Calculations on the initial uptake of methoxo(methyl)bis(methylcyclopentadienyl)hafnium after the inhibitor butanal (100 Pa; a full layer wherever it stays) on clean tungsten (110) versus OH-terminated amorphous SiO₂ (4.1 OH/nm²) (precursor pressure of 10 Pa) with transition-state theory on optB88-vdW//r2SCAN+rVV10 (no better than guessing on published processes) (remark: r2SCAN+rVV10 missed its lab check on sticking probabilities; first steps on ideal surfaces, not a film's selectivity; one patch of a glass that a learned potential made; the reference surface relaxed to a lower form; the slab has a lower form; this approach missed its lab check on selectivity; uptake on W(110) may be too high) yield a log10[uptake rate on W(110) / uptake rate on SiO₂] at 150 °C of -19.0, a log10[uptake rate on W(110) / uptake rate on SiO₂] at 250 °C of -17.0 and a log10[uptake rate on W(110) / uptake rate on SiO₂] at 350 °C of -15.4.